First-principles data

[PBEsol] monoclinic Al2B4As3PSb2 (space group Cm) (remark: doubtful): me* = 0.32 m0
[r2SCAN+D3(BJ)] SbInSe2Te (space group Cm): E_form = -0.41 eV atom⁻¹
[PBEsol] tetragonal TiVC (space group I-42d): bulk modulus K = 226 GPa
[r2SCAN] orthorhombic Ti3GeO8 (space group C222): volume per atom = 11.2 Å3/atom
[PBEsol] hexagonal Cd2PdCuP2 (space group P-6m2): crystal density = 7.390 g cm⁻³, average nearest-neighbor distance = 2.515 Å, cell length a = 3.967 Å, lattice parameter c = 7.531 Å, mean distance between the cadmium site and the 12 closest atoms = 2.965 Å
[HSE06] hexagonal Nb2IrAl3 (space group P6_3/mmc): volume per atom = 15.3 Å3/atom
[PET-MAD-S 1.6 (machine-learned potential)] orthorhombic ZrNb2C2 (space group Immm): E_form = -0.77 eV atom⁻¹
[PBE0] hexagonal perovskite CsVCl3 (remark: not the ground state): highest spin moment of any atom = 2.642 μ_B [measured: ordered moment 1.9 μB (CsNiCl3 type, single crystal, for V, extrapolated to 0 K)]
[PET-OMat-S+D3(BJ) (machine-learned potential)] rhombohedral HfSnPtSe6 (space group R3), ε_biax = +2.4% in the (0001) plane, all other strains zero (remark: without LO-TO splitting): maximum zone-center phonon frequency (no LO-TO splitting) = 213 cm⁻¹
[r2SCAN] orthorhombic AlGa3P4 (space group Amm2): mean separation ⟨d⟩ between gallium and its 4 closest neighbors = 2.368 Å
[PBEsol] rhombohedral ThCdNAs (space group R-3m), uniaxial [11-20] strain of +0.75% (remark: without LO-TO splitting): maximum zone-center phonon frequency (no LO-TO splitting) = 526 cm⁻¹
[r2SCAN] orthorhombic PbHg4S5 (space group Imm2): E_form = -0.26 eV atom⁻¹